First-principles data

RbP2H3O6 (space group P-1), Se replacing P (SeP) (site 2 of 2), 1 in 4 | r²SCAN | net μ_spin per cell 1 Bohr magnetons | largest atomic spin magnetic moment 0.223 Bohr magnetons
chalcopyrite CuGaSe2, Nb replacing Ga (NbGa), 1 in 10 | GGA-PBEsol | net μ_spin per cell 1.926 Bohr magnetons | largest atomic spin magnetic moment 1.121 Bohr magnetons
Bi2Si3O9 (space group P63/m), Cr substituting for Bi, 1 in 4 | optPBE-vdW | net μ_spin per cell 3 Bohr magnetons | largest atomic spin magnetic moment 2.758 Bohr magnetons
C (space group P6/mmm), N on a lattice site (NC), 1 in 36 | MS-PBEl (remark: doubtful) | net μ_spin per cell 0.375 Bohr magnetons | largest atomic spin magnetic moment 0.036 Bohr magnetons
Mg4STe3 (space group Pmn2_1), As replacing S (AsS), 1 in 4 | GGA-PBEsol | net μ_spin per cell 1 Bohr magnetons | largest atomic spin magnetic moment 0.329 Bohr magnetons
AgCuAl2S4 (space group I-42m), Co replacing Al (CoAl), 1 in 8 | r2SCAN+rVV10 (remark: doubtful: the moment doesn't fit the electron count, so bands are partly filled on this k-mesh) | net μ_spin per cell 3.111 Bohr magnetons | largest atomic spin magnetic moment 2.365 Bohr magnetons
K2TeI4 (space group I4/mmm), neutral vacant I site (VI), 28-atom cell | r²SCAN | net μ_spin per cell 0.999 Bohr magnetons | largest atomic spin magnetic moment 0.369 Bohr magnetons
ilmenite-type LiNbO3 (space group R-3), Hg substituting for Li, 1 in 8 | r2SCAN+rVV10 | net μ_spin per cell 1 Bohr magnetons | largest atomic spin magnetic moment 0.205 Bohr magnetons
CsVN2 (space group Fd-3m), neutral vacant vanadium site (Va(V)), 32-atom cell | GGA-PBEsol (remark: doubtful) | net μ_spin per cell 0.332 Bohr magnetons | largest atomic spin magnetic moment 0.037 Bohr magnetons
BeO (space group Pm-3n), N replacing O (NO), 1 in 24 | HLE17 | net μ_spin per cell 1.005 Bohr magnetons | largest atomic spin magnetic moment 0.553 Bohr magnetons
Al4AsSb3 (space group P3m1), neutral vacant Sb site (VSb) (site 2 of 3), 72-atom cell | GGA-PBEsol (remark: doubtful: the moment doesn't fit the electron count, so bands are partly filled on this k-mesh) | net μ_spin per cell 0.738 Bohr magnetons | largest atomic spin magnetic moment 0.072 Bohr magnetons
POF (space group P21), neutral F vacancy, 36-atom cell | r2SCAN+D4 | net μ_spin per cell 1 Bohr magnetons | largest atomic spin magnetic moment 0.200 Bohr magnetons
BaCO3 (space group Ama2), Na substituting for Ba, 1 in 6 | GGA-PBEsol | net μ_spin per cell 1 Bohr magnetons | largest atomic spin magnetic moment 0.067 Bohr magnetons
Li6CuB4O10 (space group P1), neutral vacant O site (VO) (site 9 of 10), 42-atom cell | GGA-PBEsol (remark: doubtful: the moment doesn't fit the electron count, so bands are partly filled on this k-mesh) | net μ_spin per cell 0.692 Bohr magnetons | largest atomic spin magnetic moment 0.268 Bohr magnetons
hexagonal ZnIn2S4 (space group P-3m1), As replacing S (AsS) (site 1 of 4), 1 in 24 | r2SCAN+D3(BJ) (remark: doubtful: the cells may differ in a second way, such as a distortion that only some of them made, so their differences needn't come from the stated change) | net μ_spin per cell 0.962 Bohr magnetons | largest atomic spin magnetic moment 0.170 Bohr magnetons
K3PtH5 (space group P4/mbm), In replacing Pt (InPt), 1 in 4 | GGA-PBEsol | net μ_spin per cell 0.996 Bohr magnetons | largest atomic spin magnetic moment 0.011 Bohr magnetons
Cd2Zn5S7 (space group R3m), neutral H interstitial (H(i)), 42-atom cell | r2SCAN+D4 (remark: doubtful: the moment doesn't fit the electron count, so bands are partly filled on this k-mesh) | net μ_spin per cell 0.875 Bohr magnetons | largest atomic spin magnetic moment 0.161 Bohr magnetons
FrTe (space group Pbam), Sb substituting for Te, 1 in 16 | mTASK | net μ_spin per cell 1.003 Bohr magnetons | largest atomic spin magnetic moment 0.320 Bohr magnetons
FeGa3 (space group P4_2/mnm), Pb replacing Ga (PbGa) (2-fold site), 8.33% Pb | r²SCAN | net μ_spin per cell 1 Bohr magnetons | largest atomic spin magnetic moment 0.833 Bohr magnetons
geikielite (MgTiO3), Bi replacing Ti (BiTi), 1 in 8 | DFT-LDA | net μ_spin per cell 0.994 Bohr magnetons | largest atomic spin magnetic moment 0.169 Bohr magnetons
trirutile-type NiTa2O6, Mg replacing Ni (MgNi), 1 in 4 | GGA-PBEsol | net μ_spin per cell 6 Bohr magnetons | largest atomic spin magnetic moment 1.561 Bohr magnetons
GeSH2 (space group Cm), neutral antisite S on the Ge sublattice (SGe), 36-atom cell | DFT-LDA | net μ_spin per cell 1.991 Bohr magnetons | largest atomic spin magnetic moment 0.774 Bohr magnetons
CsSc2F7 (space group Cmmm), neutral vacant F site (VF) (site 2 of 3), 30-atom cell | GGA-PBEsol | net μ_spin per cell 1 Bohr magnetons | largest atomic spin magnetic moment 0.129 Bohr magnetons
LiH2SeI (space group Pmma), neutral Li self-interstitial (Li(i)), 40-atom cell | PBEsol+D3(BJ) | net μ_spin per cell 1 Bohr magnetons | largest atomic spin magnetic moment 0.161 Bohr magnetons